Calculated properties

Within r2SCAN, CaScCF in P63mc, hexagonal is found to have a formation energy of -1.8 eV/atom.
Nb2MoO6 in P21/c, monoclinic was studied in r2SCAN, where its formation energy equals -2.6 eV/atom.
Within r2SCAN, ScW2Ge in P42/n, tetragonal is found to have a formation energy of -0.1 eV/atom.
Within r²SCAN+rVV10, Au2Sc2SnS4 in Cm, monoclinic is found to have a formation energy of -1.3 eV/atom.